According to r2SCAN+rVV10, C12H9InO6 in Pmc21, no. 26 has a distance to the convex hull of 156 meV/atom, an E_coh of 5.30 eV per atom and a crystal density of 2.27 g/cc.